Relaxed structures from a DFT study of a Si vacancy near the interface of SiO2 on Si(111)

They can include metastable forms and reference structures, such as a clean host or a free molecule. Learned potentials proposed many of the starting structures, and made any amorphous part.

A periodic cell (H6O85Si181, charge -2), relaxed in r2SCAN:
272
Lattice="11.5491 0 0 0 13.3358 0 -0.2515 0.7446 30.4363" pbc="T T T"
Si 9.511 3.786 0.523
Si 7.615 0.288 0.684
Si 11.444 0.423 0.731
Si 1.954 3.565 0.695
Si 5.721 3.79 0.742
Si 5.588 10.437 0.744
Si 9.591 10.366 0.716
Si 3.779 0.551 0.797
Si 0.06 7.073 0.787
Si 3.741 7.106 0.795
Si 7.625 6.997 0.883
Si 1.847 10.662 1.143
Si 11.406 2.674 1.346
Si 7.643 2.579 1.367
Si 7.585 9.287 1.403
Si 1.903 5.824 1.487
Si 9.622 5.945 1.503
Si 5.646 12.628 1.536
Si 9.561 12.572 1.526
Si 5.661 5.967 1.609
Si 3.725 9.325 1.65
Si 11.507 9.31 1.604
Si 3.892 2.69 1.661
Si 1.845 12.989 1.841
Si 11.456 2.48 3.697
Si 7.626 2.501 3.76
Si 7.607 9.159 3.806
Si 1.82 1.076 3.887
Si 3.761 2.463 3.933
Si 1.869 5.783 3.856
Si 5.647 5.833 3.941
Si 9.613 5.809 3.863
Si 5.627 12.492 3.911
Si 9.576 12.466 3.895
Si 11.494 9.236 3.955
Si 3.734 9.253 3.993
Si 5.723 1.379 4.637
Si 9.54 1.381 4.567
Si 7.636 4.717 4.595
Si 9.551 8.054 4.637
Si 7.601 11.366 4.624
Si -0.035 4.644 4.652
Si 3.742 4.671 4.737
Si 1.84 8.017 4.652
Si 5.677 8.077 4.677
Si -0.013 11.457 4.81
Si 3.67 11.475 4.854
Si 1.823 12.98 5.707
Si 9.592 1.274 6.929
Si 5.674 1.27 6.983
Si 0.038 4.542 7.009
Si 7.644 4.584 6.957
Si 5.726 7.931 7.024
Si 9.528 7.905 7.001
Si 1.85 7.954 7.004
Si 7.627 11.283 6.995
Si 3.695 4.57 7.071
Si 11.341 11.2 7.11
Si 3.892 11.233 7.154
Si 3.636 0.194 7.569
Si 0.021 13.475 7.565
Si 7.64 0.192 7.724
Si 1.867 3.178 7.679
Si 5.697 3.501 7.73
Si 9.589 3.497 7.716
Si -0.061 6.796 7.749
Si 3.77 6.821 7.769
Si 7.623 6.782 7.78
Si 9.47 10.085 7.848
Si 1.837 10.176 7.777
Si 5.775 10.113 7.861
Si 1.86 3.523 10.016
Si -0.041 13.538 9.973
Si 3.736 13.558 9.986
Si 5.725 3.518 10.082
Si 9.569 3.52 10.073
Si -0.055 6.853 10.113
Si 3.782 6.857 10.117
Si 7.628 6.851 10.149
Si 1.832 10.168 10.121
Si 7.636 13.519 10.077
Si 5.735 10.187 10.191
Si 9.533 10.18 10.187
Si -0.055 2.407 10.831
Si 3.778 2.439 10.84
Si 1.843 12.409 10.827
Si 7.651 2.402 10.859
Si 1.867 5.721 10.885
Si 5.691 5.725 10.906
Si 9.571 5.743 10.883
Si 3.772 9.079 10.887
Si 5.676 12.45 10.855
Si 9.569 12.442 10.877
Si -0.088 9.059 10.951
Si 7.636 9.07 10.988
Si -0.075 2.415 13.184
Si 7.666 2.399 13.213
Si 3.814 2.473 13.194
Si 9.584 5.763 13.234
Si 3.765 9.084 13.224
Si 1.831 12.39 13.182
Si 5.697 12.438 13.24
Si 1.88 5.745 13.254
Si 5.688 5.726 13.269
Si -0.097 9.06 13.328
Si 7.64 9.087 13.328
Si 9.518 12.435 13.271
Si 1.887 1.307 13.827
Si 7.663 4.627 13.939
Si 5.712 1.345 13.997
Si -0.05 4.628 14.007
Si 5.688 7.97 13.975
Si 3.766 11.304 13.994
Si 11.431 11.315 14.037
Si 9.58 1.325 14.09
Si 1.869 7.961 14.057
Si 7.59 11.31 14.145
Si 3.767 4.654 14.171
Si 9.518 7.941 14.159
Si 1.928 1.294 16.113
Si 5.712 1.366 16.344
Si 7.688 4.609 16.258
Si 5.69 7.983 16.29
Si 3.736 11.296 16.346
Si -0.02 4.653 16.36
Si 1.888 7.984 16.416
Si 11.37 11.316 16.402
Si 9.608 1.357 16.492
Si 3.772 4.682 16.629
Si 9.481 7.892 16.555
Si 7.544 11.289 16.584
Si 3.798 13.533 17.021
Si 1.815 3.399 17.143
Si 1.761 10.232 17.082
Si 0.069 13.571 17.062
Si 5.796 3.589 17.171
Si 9.613 3.628 17.235
Si 7.45 6.738 17.184
Si -0.03 6.867 17.176
Si 7.605 13.6 17.151
Si 3.851 7 17.336
Si 5.549 10.112 17.268
Si 9.486 10.126 17.308
H 3.751 13.562 18.503
O 1.523 2.951 18.73
O 6.915 6.413 18.746
O 1.64 10.294 18.721
O 0.541 13.739 18.653
O 7.413 0.502 18.781
O 6.123 3.821 18.791
O 9.723 3.872 18.882
O 4.134 7.401 18.95
O 5.226 9.823 18.894
O 9.543 9.949 18.971
Si 1.188 1.591 19.543
Si 0.138 6.801 19.505
Si 6.553 5.116 19.676
Si 4.519 8.709 19.866
H 1.157 5.825 19.962
O 10.204 6.271 20.022
O 0.565 8.277 20.101
Si 1.589 9.546 20.14
O 7.937 11.654 20.109
Si 8.012 13.262 20.145
Si 9.514 4.799 20.204
O 2.526 1.061 20.285
O 9.537 13.742 20.329
Si 8.885 10.375 20.382
O 7.921 4.84 20.5
O 3.114 9.17 20.528
O 0.112 1.886 20.71
O 5.306 5.33 20.708
O 7.974 9.232 21.069
O 5.507 8.509 21.165
O 1.088 10.637 21.217
Si 10.618 0.88 21.424
O 7.195 13.817 21.391
O 4.762 1.423 21.547
O 10.191 4.169 21.513
O 10.025 10.734 21.455
Si 3.161 1.476 21.699
Si -0.132 11.291 22.027
O -0.158 12.906 21.964
O 2.699 2.982 22.105
Si 6.696 9.179 22.065
Si 5.171 5.511 22.31
Si 6.036 0.912 22.385
O 9.953 1.777 22.609
O 1.401 7.009 22.632
O 6.324 10.659 22.62
O 6.614 6.104 22.708
O 3.929 6.463 22.771
Si 10.415 3.325 22.856
O 2.658 13.803 22.873
H 0.666 7.48 23.031
O 5.075 4.127 23.147
O 6.622 2.055 23.349
O 0.401 3.311 23.276
O 5.588 13.021 23.308
Si 1.972 3.4 23.5
O 7.076 8.427 23.469
Si 2.536 6.407 23.621
O 0.014 10.843 23.561
Si 6.058 11.608 23.901
O 2.336 4.862 24.001
Si 7.006 6.914 24.036
O 9.676 4.034 24.089
Si 6 3.284 24.171
Si 2.303 0.758 24.439
O 8.423 6.359 24.622
O 2.417 2.354 24.651
O 0.779 13.676 24.725
O 7.224 4.092 24.813
O 4.839 11.089 24.819
O 2.315 10.945 24.943
O 7.347 11.809 24.875
H 9.892 13.127 24.854
Si 0.74 10.621 24.976
Si 8.651 4.793 25.052
O 5.797 6.658 25.105
O 2.405 7.15 25.065
O 0.636 9.055 25.31
O 5.078 2.799 25.401
O 3.343 13.296 25.382
Si 3.567 11.705 25.605
Si 11.118 13.113 25.649
O 0.028 11.596 26.05
Si 1.517 7.979 26.136
Si 7.552 12.072 26.469
O 9.139 4.699 26.586
Si 5.754 6.281 26.693
O 7.53 13.645 26.827
O 8.958 11.408 26.924
O 10.905 0.68 26.96
Si 5.085 3.251 26.958
O 5.798 4.706 27.029
O 0.388 7.206 27.023
O 7.094 6.99 27.204
O 2.542 8.652 27.189
O 3.77 11.474 27.193
O 6.373 11.384 27.3
O 4.406 6.822 27.372
O 3.61 3.352 27.568
O 1.532 1.848 27.847
O 5.867 2.133 27.809
O 8.409 2.526 27.815
O 10.642 9.462 27.765
O 10.88 3.175 27.897
Si 9.388 3.79 27.91
Si 7.29 1.404 28
O 4.98 9.274 27.964
Si 5.04 10.886 28.026
Si -0.052 1.685 28.072
O 9.512 7.134 28.137
Si 10.939 7.892 28.117
Si 3.822 8.157 28.057
Si 9.313 10.343 28.094
O 8.072 9.295 28.16
Si 7.999 7.687 28.315
Si 2.647 2.681 28.672
O 9.146 4.589 29.292
O 7.36 0.754 29.471
O 11.175 1.04 29.512
O 1.958 3.885 29.529
O 9.461 11.12 29.492
O 3.425 1.594 29.595
O 0.04 7.796 29.579
O 3.414 7.879 29.575
O 5.044 11.354 29.553
H 5.348 4.576 29.693
O 7.296 7.353 29.709
H 1.61 11.683 30.105

A periodic cell (H6O85Si181), relaxed in r2SCAN:
272
Lattice="11.5491 0 0 0 13.3358 0 -0.2515 0.7446 30.4363" pbc="T T T"
Si 9.518 3.752 0.527
Si 7.621 0.275 0.645
Si 1.947 3.546 0.712
Si 0.063 7.04 0.737
Si 3.73 7.067 0.743
Si 5.596 10.423 0.695
Si 9.596 10.352 0.67
Si 11.499 0.398 0.812
Si 5.71 3.753 0.756
Si 7.622 6.966 0.84
Si 3.746 0.523 0.882
Si 1.852 10.673 1.213
Si 7.59 9.265 1.346
Si 7.643 2.554 1.36
Si 11.419 2.649 1.394
Si 1.898 5.806 1.474
Si 9.621 5.928 1.467
Si 11.509 9.28 1.537
Si 5.657 12.612 1.494
Si 9.563 12.56 1.478
Si 5.658 5.949 1.572
Si 3.733 9.29 1.571
Si 3.874 2.674 1.695
Si 1.854 12.953 2.083
Si 11.468 2.49 3.749
Si 7.609 9.158 3.749
Si 7.631 2.465 3.752
Si 1.867 5.776 3.836
Si 9.579 5.784 3.817
Si 5.657 12.493 3.845
Si 9.569 12.488 3.827
Si 5.676 5.812 3.898
Si 3.78 9.135 3.899
Si 11.447 9.121 3.873
Si 3.775 2.479 3.966
Si 1.826 1.146 4.241
Si 5.724 1.363 4.637
Si 9.554 1.376 4.577
Si 7.633 4.68 4.576
Si 11.493 4.674 4.624
Si 1.84 8.003 4.618
Si 5.72 8.04 4.647
Si 9.509 8.006 4.606
Si 7.619 11.358 4.598
Si 3.763 4.699 4.707
Si 3.795 11.325 4.687
Si 11.437 11.317 4.662
Si 1.835 1.201 6.748
Si 9.553 1.342 6.941
Si 7.637 4.671 6.94
Si 5.72 1.332 6.982
Si 3.771 4.668 7.026
Si 11.488 4.658 6.966
Si 1.849 7.991 6.969
Si 5.714 8.01 6.995
Si 9.535 7.994 6.972
Si 3.782 11.327 7.014
Si 7.628 11.333 6.96
Si 11.461 11.323 6.987
Si 3.764 0.226 7.731
Si 7.639 0.217 7.749
Si 11.468 0.211 7.728
Si 1.845 3.458 7.653
Si 5.72 3.559 7.746
Si 9.551 3.559 7.735
Si 3.774 6.896 7.771
Si 7.621 6.879 7.778
Si 11.475 6.885 7.753
Si 1.837 10.208 7.76
Si 5.716 10.223 7.787
Si 9.537 10.209 7.774
Si 1.851 3.507 10.039
Si 5.731 3.555 10.092
Si 9.554 3.561 10.087
Si -0.062 6.887 10.111
Si 3.781 6.886 10.115
Si 7.624 6.887 10.142
Si 1.832 10.199 10.111
Si 5.712 10.223 10.139
Si 9.551 10.218 10.138
Si 7.633 13.543 10.102
Si 11.464 13.548 10.1
Si 3.767 13.566 10.11
Si -0.085 2.438 10.864
Si 7.647 2.427 10.877
Si 3.795 2.47 10.864
Si 1.861 5.74 10.864
Si 5.69 5.761 10.911
Si 9.564 5.782 10.887
Si -0.088 9.093 10.946
Si 3.768 9.11 10.882
Si 7.634 9.115 10.934
Si 1.837 12.422 10.868
Si 5.701 12.449 10.909
Si 9.534 12.442 10.934
Si -0.079 2.444 13.213
Si 7.664 2.422 13.228
Si 3.812 2.501 13.216
Si 1.878 5.756 13.242
Si 9.582 5.791 13.236
Si 3.764 9.109 13.221
Si 1.829 12.406 13.217
Si 5.687 5.753 13.272
Si -0.099 9.087 13.324
Si 7.64 9.122 13.293
Si 9.507 12.449 13.316
Si 5.702 12.45 13.281
Si 1.885 1.33 13.836
Si 7.662 4.654 13.94
Si 5.712 1.365 14.008
Si -0.054 4.658 14.017
Si 1.867 7.979 14.039
Si 5.694 7.999 13.961
Si 3.765 11.319 14.017
Si 9.574 1.346 14.108
Si 9.512 7.97 14.146
Si 11.429 11.331 14.06
Si 3.766 4.683 14.177
Si 7.587 11.32 14.176
Si 1.926 1.31 16.12
Si 7.691 4.623 16.257
Si 5.691 8.002 16.28
Si 5.709 1.379 16.353
Si -0.019 4.675 16.367
Si 1.883 7.995 16.4
Si 3.735 11.309 16.365
Si 11.369 11.327 16.421
Si 9.605 1.37 16.506
Si 9.475 7.91 16.546
Si 3.77 4.696 16.63
Si 7.541 11.299 16.606
Si 3.795 13.549 17.029
Si 1.813 3.415 17.148
Si 1.762 10.238 17.087
Si 0.068 13.584 17.066
Si 5.797 3.603 17.163
Si 9.616 3.642 17.238
Si 7.445 6.75 17.18
Si -0.036 6.889 17.172
Si 7.601 13.611 17.164
Si 3.848 7.014 17.32
Si 5.548 10.12 17.28
Si 9.483 10.135 17.316
H 3.749 13.588 18.51
O 0.549 13.75 18.646
O 1.526 2.96 18.727
O 6.907 6.423 18.733
O 1.652 10.281 18.721
O 7.402 0.506 18.788
O 6.133 3.831 18.775
O 9.733 3.879 18.878
O 4.126 7.405 18.928
O 5.227 9.819 18.895
O 9.539 9.949 18.969
Si 1.188 1.602 19.548
Si 0.146 6.807 19.505
Si 6.557 5.122 19.671
H 1.174 5.826 19.924
Si 4.522 8.698 19.867
O 10.216 6.272 20.017
O 0.569 8.279 20.103
Si 1.597 9.544 20.15
O 7.929 11.653 20.103
Si 9.523 4.803 20.207
Si 8.005 13.262 20.154
O 2.522 1.066 20.287
O 9.533 13.739 20.32
Si 8.881 10.376 20.384
O 7.929 4.849 20.482
O 3.121 9.163 20.533
O 0.099 1.897 20.698
O 5.309 5.319 20.698
O 5.52 8.471 21.147
O 7.98 9.221 21.061
O 1.092 10.64 21.217
Si 10.614 0.881 21.416
O 10.026 10.742 21.444
O 7.194 13.824 21.4
O 10.192 4.171 21.516
O 4.753 1.41 21.555
Si 3.154 1.471 21.709
Si -0.132 11.298 22.021
O -0.152 12.912 21.951
O 2.701 2.98 22.11
Si 6.702 9.145 22.056
Si 5.183 5.487 22.305
Si 6.023 0.891 22.395
O 9.95 1.774 22.602
O 1.412 6.972 22.592
O 6.308 10.619 22.605
O 6.635 6.069 22.694
O 3.943 6.443 22.758
Si 10.419 3.318 22.856
O 2.629 13.802 22.878
H 0.658 7.422 22.98
O 5.09 4.104 23.144
O 0.404 3.305 23.275
O 5.567 12.979 23.283
O 6.594 2.011 23.396
Si 1.975 3.395 23.506
O 7.087 8.392 23.459
Si 2.545 6.392 23.598
O -0.001 10.856 23.557
Si 6.043 11.572 23.879
O 2.345 4.855 24.01
Si 7.018 6.879 24.024
O 9.677 4.012 24.093
Si 5.992 3.266 24.191
Si 2.295 0.754 24.45
O 8.424 6.325 24.637
O 2.418 2.349 24.659
O 7.229 4.053 24.842
O 4.832 11.058 24.81
O 7.341 11.776 24.845
O 0.774 13.683 24.777
O 2.303 10.935 24.928
H 9.886 13.157 24.924
O 2.409 7.16 25.029
Si 0.728 10.613 24.964
Si 8.657 4.76 25.064
O 5.797 6.607 25.08
O 0.617 9.045 25.291
O 5.051 2.825 25.427
O 3.347 13.282 25.373
Si 3.559 11.689 25.584
Si 11.123 13.098 25.698
Si 1.508 7.968 26.099
O 0.022 11.57 26.058
Si 7.547 12.027 26.436
O 9.168 4.656 26.597
Si 5.755 6.266 26.67
O 7.524 13.598 26.81
O 8.953 11.361 26.892
Si 5.101 3.251 26.986
O 0.382 7.178 26.982
O 5.822 4.703 27.07
O 10.93 13.939 27.061
O 7.08 7.018 27.169
O 2.523 8.636 27.17
O 3.763 11.451 27.175
O 4.397 6.808 27.329
O 6.375 11.325 27.268
O 3.656 3.344 27.666
O 1.568 1.846 27.824
O 5.885 2.11 27.809
O 8.431 2.477 27.804
O 10.646 9.43 27.766
Si 9.407 3.74 27.913
Si 7.301 1.365 27.97
O 10.895 3.116 27.961
Si 3.8 8.128 28.025
O 4.952 9.253 28.004
Si 5.033 10.865 27.998
Si 0.001 1.641 28.12
O 9.504 7.102 28.112
Si 10.936 7.852 28.078
Si 9.323 10.322 28.074
O 8.083 9.28 28.206
Si 7.997 7.668 28.291
Si 2.647 2.657 28.708
O 9.157 4.534 29.305
O 7.373 0.719 29.449
O 0.045 7.726 29.541
O 3.38 7.795 29.537
O 9.482 11.137 29.457
O 5.057 11.376 29.519
O -0.196 1.021 29.604
O 1.94 3.86 29.56
O 3.329 1.545 29.688
H 5.308 4.509 29.711
O 7.291 7.298 29.68
H 1.61 11.848 30.212

A periodic cell (H6O85Si181, charge -4), relaxed in r2SCAN:
272
Lattice="11.5491 0 0 0 13.3358 0 -0.2515 0.7446 30.4363" pbc="T T T"
Si 9.496 3.598 0.606
Si 7.532 0.162 0.69
Si 11.383 0.221 0.726
Si -0.004 6.896 0.741
Si 1.81 10.3 0.711
Si 5.572 10.32 0.728
Si 9.569 10.262 0.69
Si 1.889 3.419 0.78
Si 3.713 6.929 0.771
Si 3.609 0.309 0.901
Si 5.599 3.557 0.868
Si 7.581 6.843 0.87
Si 7.589 2.435 1.422
Si 7.57 9.163 1.368
Si 11.401 2.458 1.477
Si 1.854 5.699 1.503
Si 9.58 5.797 1.499
Si 11.48 9.127 1.493
Si 3.7 9.157 1.539
Si 9.466 12.468 1.523
Si 5.618 5.795 1.598
Si 5.574 12.508 1.556
Si 1.671 12.436 1.696
Si 3.739 2.449 1.808
Si 7.601 2.48 3.816
Si 7.642 9.192 3.775
Si 0.077 9.439 3.832
Si 11.426 2.458 3.865
Si 1.856 5.766 3.87
Si 5.646 5.808 3.936
Si 9.602 5.89 3.857
Si 3.766 9.167 3.896
Si 9.71 12.413 3.87
Si 5.553 12.451 3.911
Si 3.642 2.37 4.099
Si 1.083 11.974 4.239
Si 9.668 8.192 4.539
Si 7.631 11.437 4.55
Si 9.492 1.32 4.582
Si 7.643 4.739 4.594
Si 11.466 4.685 4.637
Si 1.823 8.027 4.569
Si 5.717 8.071 4.616
Si 1.669 1.12 4.681
Si 5.674 1.35 4.666
Si 3.734 4.646 4.724
Si 3.502 11.396 4.655
Si 0.107 11.489 6.706
Si 1.869 8.074 6.936
Si 9.595 8.122 6.917
Si 7.677 11.386 6.918
Si 1.813 1.394 7.016
Si 5.72 1.375 7.014
Si 9.566 1.373 6.955
Si -0.058 4.729 6.99
Si 3.783 4.737 7.05
Si 7.657 4.744 6.958
Si 5.732 8.081 6.976
Si 3.794 11.374 6.994
Si 9.697 10.378 7.626
Si 9.562 3.6 7.74
Si -0.055 6.97 7.732
Si 7.671 6.983 7.736
Si 11.471 0.241 7.789
Si 3.764 0.275 7.776
Si 7.648 0.257 7.757
Si 1.856 3.614 7.792
Si 5.736 3.62 7.754
Si 3.791 6.975 7.756
Si 1.845 10.296 7.754
Si 5.751 10.304 7.754
Si 9.609 10.315 10.028
Si 3.788 0.28 10.145
Si 7.648 0.258 10.111
Si 11.461 0.263 10.139
Si 1.869 3.618 10.14
Si 5.75 3.616 10.1
Si 9.573 3.619 10.094
Si -0.04 6.963 10.098
Si 3.804 6.955 10.108
Si 7.658 6.962 10.11
Si 1.859 10.255 10.102
Si 5.742 10.288 10.114
Si -0.066 2.5 10.889
Si 3.819 2.528 10.884
Si 7.668 2.482 10.875
Si 1.883 5.842 10.901
Si 5.724 5.831 10.888
Si 9.592 5.849 10.872
Si -0.071 9.169 10.921
Si 3.801 9.177 10.872
Si 7.692 9.196 10.873
Si 1.851 12.473 10.881
Si 5.723 12.501 10.923
Si 9.546 12.489 10.949
Si -0.057 2.5 13.233
Si 7.686 2.474 13.226
Si 3.841 2.558 13.232
Si 9.608 5.848 13.223
Si 3.796 9.166 13.211
Si 1.845 12.454 13.228
Si 1.897 5.833 13.264
Si 5.719 5.819 13.254
Si -0.084 9.147 13.305
Si 7.682 9.188 13.252
Si 5.722 12.499 13.291
Si 9.519 12.493 13.329
Si 1.916 1.38 13.832
Si 7.691 4.708 13.918
Si 5.74 8.066 13.923
Si 5.746 1.415 14.006
Si -0.029 4.71 14.013
Si 1.893 8.053 14.03
Si 3.788 11.364 14.014
Si 9.599 1.393 14.101
Si 9.54 8.023 14.122
Si -0.1 11.378 14.061
Si 3.801 4.747 14.16
Si 7.61 11.363 14.169
Si 1.958 1.351 16.117
Si 7.724 4.668 16.236
Si 5.725 8.049 16.243
Si 5.747 1.42 16.349
Si 0.006 4.712 16.364
Si 1.909 8.05 16.389
Si 3.76 11.346 16.364
Si 11.393 11.367 16.423
Si 9.633 1.414 16.494
Si 9.498 7.953 16.522
Si 3.799 4.74 16.609
Si 7.566 11.335 16.593
Si 0.094 13.625 17.046
Si 3.835 13.588 17.02
Si 1.846 3.456 17.137
Si 5.829 3.646 17.133
Si 7.473 6.797 17.145
Si 1.788 10.28 17.086
Si 9.644 3.68 17.226
Si -0.01 6.932 17.153
Si 7.64 13.644 17.153
Si 3.881 7.051 17.277
Si 5.581 10.155 17.264
Si 9.507 10.172 17.298
H 3.797 13.621 18.503
O 0.549 0.456 18.65
O 1.561 3.001 18.735
O 6.931 6.482 18.715
O 1.677 10.309 18.734
O 7.449 0.519 18.795
O 6.162 3.874 18.759
O 9.752 3.893 18.887
O 4.158 7.433 18.902
O 5.276 9.845 18.897
O 9.547 9.977 18.967
Si 1.209 1.639 19.531
Si 0.188 6.818 19.475
Si 6.578 5.177 19.631
Si 4.562 8.714 19.838
H 1.222 5.837 19.883
O 10.278 6.27 20.049
O 0.623 8.275 20.123
Si 1.64 9.55 20.143
Si 9.535 4.822 20.202
O 7.96 11.681 20.163
Si 8.033 13.291 20.166
O 2.535 1.087 20.284
Si 8.908 10.39 20.384
O 9.553 13.779 20.369
O 7.941 4.914 20.466
O 3.168 9.177 20.531
O 0.143 1.923 20.719
O 5.324 5.37 20.666
O 5.552 8.464 21.133
O 8.013 9.237 21.082
O 1.141 10.628 21.24
O 7.205 0.524 21.405
Si 10.669 0.897 21.433
O 10.068 10.737 21.44
O 10.129 4.162 21.542
O 4.755 1.416 21.567
Si 3.154 1.468 21.711
O -0.105 12.907 21.932
Si -0.094 11.293 22.017
Si 6.72 9.137 22.052
O 2.688 2.96 22.154
Si 5.191 5.496 22.269
Si 6.024 0.886 22.4
O 1.388 6.789 22.598
O 6.304 10.601 22.611
O 10.049 1.77 22.661
O 6.635 6.069 22.692
O 3.942 6.432 22.756
Si 10.419 3.346 22.887
O 2.646 13.776 22.868
H 0.615 7.228 22.957
O 5.103 4.086 23.062
O 0.406 3.478 23.291
O 5.57 12.957 23.265
O 6.569 1.988 23.434
Si 1.973 3.393 23.549
O 7.093 8.38 23.462
Si 2.561 6.336 23.623
O 0.013 10.852 23.557
Si 6.037 11.556 23.882
Si 7.003 6.868 24.032
O 9.636 3.977 24.137
O 2.469 4.803 24.099
Si 5.943 3.267 24.173
Si 2.257 0.699 24.429
O 2.316 2.291 24.677
O 8.402 6.303 24.651
O 0.74 13.584 24.69
O 7.172 4.054 24.834
O 4.81 11.049 24.795
O 7.327 11.754 24.85
H 9.856 13.049 24.858
O 2.375 7.156 25.014
Si 0.715 10.58 24.974
O 2.296 10.879 24.958
Si 8.605 4.736 25.096
O 5.768 6.592 25.066
O 0.577 9.014 25.286
O 4.945 2.867 25.374
O 3.306 13.245 25.369
Si 3.546 11.657 25.602
Si 11.086 13.048 25.645
Si 1.458 7.932 26.105
O 0.005 11.539 26.062
Si 7.534 11.961 26.456
O 9.048 4.625 26.639
Si 5.695 6.243 26.663
O 7.518 13.525 26.847
O 0.323 7.117 26.943
O 8.933 11.267 26.881
O 10.893 13.966 26.939
Si 5.024 3.22 26.96
O 5.733 4.68 27.055
O 7.016 6.985 27.17
O 2.452 8.594 27.194
O 6.347 11.233 27.238
O 3.761 11.434 27.185
O 4.324 6.794 27.274
O 5.873 2.071 27.686
O 3.59 3.248 27.661
O 8.423 2.403 27.84
O 10.878 3.131 27.811
O 10.613 9.348 27.789
O 1.51 1.758 27.889
Si 9.37 3.694 27.939
Si 7.261 1.317 27.989
O 4.881 9.211 28.013
Si 5.017 10.819 28.026
Si -0.084 1.638 28.066
O 9.448 7.028 28.071
Si 10.89 7.76 28.085
Si 3.737 8.079 28.05
Si 9.292 10.251 28.099
O 8.047 9.211 28.21
Si 7.95 7.602 28.308
Si 2.612 2.57 28.761
O 9.175 4.434 29.358
O 11.05 1.047 29.494
O 0.003 7.564 29.525
O 3.353 7.683 29.543
O 9.429 11.093 29.453
O 5.086 11.338 29.528
O 7.224 14.03 29.462
O 1.912 3.772 29.603
O 3.344 1.471 29.7
O 7.254 7.213 29.685
H 1.651 11.027 29.651
H 5.164 4.311 29.82
